Simulation summary

GGA-PBEsol predicts that Ti<sub>6</sub>InGe (P-6m2) has a phonon-limited resistivity at 300 K of 108.4 μΩ cm.

r²SCAN gives YRhPt (Imma) a phonon-limited resistivity at 300 K of 37.5 μΩ cm.

GGA-PBEsol predicts that BaPdRhGe<sub>2</sub> (I-4m2) has a phonon-limited resistivity at 300 K of 43.4 μΩ cm.

r²SCAN gives TaTi<sub>5</sub>C<sub>6</sub> (P-3m1) a phonon-limited resistivity at 300 K of 19.6 μΩ cm.

GGA-PBEsol predicts that TaVN2 (P321) has a phonon-limited resistivity at 300 K of 23.2 μΩ cm.

r²SCAN gives Ta<sub>4</sub>C<sub>2</sub>PS (P-6m2) (lattice parameters set to V<sub>4</sub>C<sub>2</sub>PS values) a phonon-limited resistivity at 300 K of 18.1 μΩ cm.

GGA-PBEsol gives Cu3Si (Pmmm) a phonon-limited resistivity at 300 K of 6.9 μΩ cm. In the lab, Cu3Si (phase not stated) shows a resistivity of 53 μΩ cm (film, 293 K).

GGA-PBEsol predicts that ZrNbMoN3 (P-3m1) has a phonon-limited resistivity at 300 K of 57.4 μΩ cm.

r²SCAN predicts that CaZnAl<sub>6</sub> (P4/mmm) has a phonon-limited resistivity at 300 K of 27.2 μΩ cm.

r²SCAN gives Nb4AlC2As (P-6m2) a phonon-limited resistivity at 300 K of 26.7 μΩ cm.

r²SCAN gives Sc<sub>4</sub>InN<sub>2</sub>S (P-6m2) (lattice parameters set to Sc<sub>4</sub>InC<sub>2</sub>S values) (remark: doubtful) a phonon-limited resistivity at 300 K of 39.3 μΩ cm.

r²SCAN predicts that Ti<sub>2</sub>Si<sub>3</sub> (P6<sub>3</sub>/mmc) has a phonon-limited resistivity at 300 K of 58.6 μΩ cm.

GGA-PBEsol gives BaAgGe<sub>3</sub> (I4mm) a phonon-limited resistivity at 300 K of 16.4 μΩ cm.

r²SCAN gives MgSc<sub>2</sub>Cd (Fm-3m) (lattice parameters set to MgSc<sub>2</sub>In values) a phonon-limited resistivity at 300 K of 34.9 μΩ cm.

r²SCAN gives SrAu<sub>4</sub>Ag (F-43m) a phonon-limited resistivity at 300 K of 24.0 μΩ cm.

GGA-PBEsol predicts that TaNb<sub>2</sub>Mo<sub>3</sub>Al<sub>2</sub> (C2) has a phonon-limited resistivity at 300 K of 100.7 μΩ cm.

GGA-PBEsol predicts that ZnAl<sub>5</sub> (P-1) (remark: doubtful: the cells may differ in a second way, such as a distortion that only some of them made, so their differences needn't come from the stated change) has a phonon-limited resistivity at 300 K of 3.7 μΩ cm.

GGA-PBEsol predicts that fcc Al has a phonon-limited resistivity at 300 K of 2.4 μΩ cm. When it is measured, the resistivity is 2.82 μΩ cm (300 K).

GGA-PBEsol predicts that Ir<sub>2</sub>RhZn (Pmm2) has a phonon-limited resistivity at 300 K of 16.2 μΩ cm.

GGA-PBEsol predicts that Hf3NbC4 (P4/mmm) (on the lattice of Hf3ZrC4) has a phonon-limited resistivity at 300 K of 23.3 μΩ cm.

GGA-PBEsol predicts that Ru3CdAl4 (Pmmm) has a phonon-limited resistivity at 300 K of 9.8 μΩ cm.

r²SCAN gives Hf<sub>2</sub>VNbN<sub>4</sub> (P3m1) a phonon-limited resistivity at 300 K of 90.2 μΩ cm.

GGA-PBEsol gives LaLuH4 (P4/mmm) (1 + 1 superlattice) a phonon-limited resistivity at 300 K of 18.6 μΩ cm.

GGA-PBEsol predicts that Pt7Sn (Fm-3m) has a phonon-limited resistivity at 300 K of 23.1 μΩ cm.